DFT results

Within DFT (PBEsol), NiCo2S4 (Fd-3m) is found to have a formation energy of -0.6 eV/atom.
Within PET-OMat-S (machine-learned potential), CaCo2O4 (Pnma) (-0.5% uniaxial strain along [100]) is found to have a volume of 10 Å³/atom.